Calculated properties

1. an NbOI2-type monolayer of NbOBr2, at +2% strain along the halogen-bridged axis with the other axis held, uniform polarization reversal at fixed lattice: r2SCAN (remark: not checked against measurements) polarisation switching barrier 24.49 meV per 8-atom cell